First-principles data

calcium hexaborate (P2₁/c, no. 14) by r2SCAN -> density 2.54 g/cm³, energy above competing phases -6 meV/atom, cohesive energy 6.71 eV/atom; vs experiment: density = 2.546 g/cm³ (single crystal, X-ray density, X-ray diffraction)
Ca₂PdZn (P2₁/m, no. 11) by r2SCAN -> density 4.21 g/cm³, energy above competing phases 0 meV/atom, cohesive energy 2.96 eV/atom, states at Fermi level 0.57 per eV per atom
La₂Ni₂Sn (Immm, no. 71) by r2SCAN -> density 7.66 g/cm³, energy above competing phases 47 meV/atom, cohesive energy 4.60 eV/atom, states at Fermi level 0.45 per eV per atom
ordered GeTe₀.₅S₀.₅ (R3m, no. 160) by r2SCAN+rVV10 -> density 5.33 g/cm³, energy above competing phases 100 meV/atom, cohesive energy 3.51 eV/atom
KLa₂Te₃ (P3̄m1, no. 164) by r2SCAN+rVV10 -> density 5.29 g/cm³, energy above competing phases 9 meV/atom, cohesive energy 4.58 eV/atom, states at Fermi level 0.34 per eV per atom
Nb₂Cr₄Si₅ (Ibam, no. 72), no spin by r2SCAN -> density 6.30 g/cm³, cohesive energy 4.94 eV/atom, states at Fermi level 0.78 per eV per atom
ordered ZnTe₀.₂Se₀.₈ (I4̄, no. 82) by LDA -> density 5.67 g/cm³, energy above competing phases 10 meV/atom
Sc₂GeN (P6₃/mmc, no. 194) by r2SCAN -> density 4.78 g/cm³, energy above competing phases 100 meV/atom, cohesive energy 5.61 eV/atom, states at Fermi level 0.27 per eV per atom
AgPtO₂ (P2/m, no. 10) by r2SCAN -> density 10.24 g/cm³, energy above competing phases 23 meV/atom, cohesive energy 4.02 eV/atom
MgNi₄O₈ (R3̄m, no. 166) by r2SCAN -> density 4.78 g/cm³, energy above competing phases -8 meV/atom, cohesive energy 4.62 eV/atom
ReCd₁₁As₂₄ (C222, no. 21) by r2SCAN+rVV10 -> density 6.04 g/cm³, cohesive energy 2.69 eV/atom
Y6CoBi2 (P-62m) by r2SCAN -> density 6.63 g/cm³, energy above competing phases 17 meV/atom, cohesive energy 4.33 eV/atom, states at Fermi level 0.54 per eV per atom
RhSb (Pnma, no. 62) by r2SCAN -> density 9.99 g/cm³, energy above competing phases -53 meV/atom, cohesive energy 4.49 eV/atom, states at Fermi level 0.37 per eV per atom; vs experiment: density = 10.27 g/cm³ (X-ray)
CoRu2B2 (P4/mbm) by r2SCAN -> density 9.75 g/cm³, energy above competing phases 103 meV/atom, cohesive energy 6.10 eV/atom, states at Fermi level 0.52 per eV per atom
TiTaSi (Fddd, no. 70) by r2SCAN -> density 9.02 g/cm³, energy above competing phases -2 meV/atom, cohesive energy 6.45 eV/atom, states at Fermi level 0.66 per eV per atom
Ruddlesden–Popper Sr₄Ti₃O₁₀ by r2SCAN -> density 5.06 g/cm³, energy above competing phases -1 meV/atom, cohesive energy 6.33 eV/atom